First-principles data

crystal & case & theory & remark & result \\
\hline
intermediate of the gas-phase ligand exchange NiCp2 + AlH3 → NiHCp + AlH2Cp & triplet, with both the old and the new bonds & r²SCAN-D4//ωB97X-D3(BJ) & not checked against measurements & ΔH_298 with respect to the isolated reactants -67.0 kJ mol⁻¹ \\
hydroxylated α-Al2O3(0001), with 15.3 bridging OH per nm² & Cl atom (bonded to Al; accepting 2 H bonds from O; one of 3 alike) of intact adsorbed AlCl3, coverage 0.73 per nm² & HSE06 ΔSCF on r²SCAN+rVV10 geometries & not checked against measurements & Cl 2p3/2 binding energy shift relative to Cl bonded to Al in gas-phase AlCl$_{3}$ -2.76 eV \\
a-SiO$_{2}$ with an OH site density of 4.1 sites/nm² & reaction [C4H9O3P]H* + Hf(NEtMe)4 → [C4H9O3P]Hf(NEtMe)3* + HNEtMe (Hf(NEtMe)4 = tetrakis(ethylmethylamido)hafnium) at a full inhibitor layer of butylphosphonic acid (bound by BuPO3H2 + OH* → PC4H10O3* + H2O; 3.4 per nm²), 1.45 nm² cell, gas at 10 Pa & transition-state theory on r²SCAN+rVV10 & not checked against measurements; a chelated product may be lower; from a constrained structure, not a true saddle; one patch of a glass that a learned potential made; the slab has a lower form; the top may be a constrained point on the way into the layer; with estimated vibrations & common logarithm of the net per-site reaction rate in s⁻¹ at 150 °C, competition from other reactions ignored -4.5; common logarithm of the net per-site reaction rate in s⁻¹ at 250 °C, competition from other reactions ignored -5.1; common logarithm of the net per-site reaction rate in s⁻¹ at 350 °C, competition from other reactions ignored -5.5 \\
the reaction BN* → B* + N* on Ru(0001) & - & RPBE//rev-vdW-DF2 & - & barrier height from the adsorbed reactant to the transition state 1.08 eV \\